DFT results

At the MEAM (force field) level, L12 MnNi3 (space group Pm-3m) (+1% uniaxial strain along [110]) (remark: without LO-TO splitting) shows a highest-frequency Γ mode without LO–TO splitting of 318 cm-1.
According to DFT (r2SCAN), monoclinic Cs2AuScH6 (space group Cm) (remark: without LO-TO splitting) has a highest-frequency Γ mode without LO–TO splitting of 1969 cm-1.
At the DFT (r2SCAN) level, tetragonal K2AgOBr (space group P4/mmm) (remark: without LO-TO splitting) shows a highest-frequency Γ mode without LO–TO splitting of 606 cm-1.
According to hybrid DFT (HSE06), tetragonal Sc3CoPt2 (space group P4/mmm) (remark: without LO-TO splitting) has a highest-frequency Γ mode without LO–TO splitting of 270 cm-1.